Simulation summary

We ran TPSS on tetragonal Mg$_5$Pd$_4$Ni in P4/mmm (remark: doubtful: it includes the strain energy of another functional's geometry) and found that its formation energy is -0.56 eV per atom.
We ran DFT (r2SCAN) on SmCoSn in P4/nmm (remark: doubtful: it includes the strain energy of another functional's geometry) and found that its formation energy is -0.37 eV per atom.
When trigonal strontium chloride (SrCl$_2$) in P$\bar{3}$m1 is calculated with vdW-DF3-opt1, the formation energy is -2.66 eV per atom. Experimentally, SrCl2 (Fm-3m) has a formation enthalpy of -829 kJ/mol (298 K).
When orthorhombic ordered InTe$_{0.5}$Se$_{0.5}$ in Fmmm is calculated with optB88-vdW (remark: doubtful: it includes the strain energy of another functional's geometry), the formation energy is -0.37 eV per atom.